First-principles data

At the HSE06 level, Au_Si in β-Si3N4 (lowest-energy configuration for each charge state) (remark: the spin is unsure; not checked against measurements) shows a lowest principal value of the force dipole tensor at defect charge q = -1, Fermi level at the top of the valence band (positive when it dilates the crystal) of 6.8 eV, an intermediate principal component of the defect elastic dipole in charge state -1, Fermi energy at the valence-band maximum, positive for a defect that expands the host of 18.5 eV and a highest principal component of the elastic dipole tensor, P_max (charge state -1, Fermi level at the valence band maximum, positive for expansion of the host) of 25.8 eV.

According to r2SCAN+rVV10, a free-standing (101) film of 5 cation layers cut from tetragonal (P42/nmc) HfO2 (indexed on a 3.6 × 3.6 × 5.2 Å cell, 2×1 cell, bare) (remark: not checked against measurements; the k-mesh can miss a band edge) has an ionisation energy I (mean of top and bottom faces) of 7.16 eV, a depth of the conduction band minimum below the vacuum level, averaged over both faces of 2.38 eV and a calculated band-gap energy (counting any surface states) of 4.77 eV.